Simulation summary

TiNbO₄(100) surface [Cmmm], 13.4 Å thick film by DFT (PBE) -> surface energy 0.54 J/m2